Simulation summary

wurtzite AlN with Sc on 8.33% of the cation sites, (0001) film at +1% biaxial strain, one quasi-random Al44Sc4N48 cell, uniform polarization reversal through the layered hexagonal structure
functional: HSE06 on r2SCAN+rVV10 geometries
calculated E_gap (at the transition state): 3.87 eV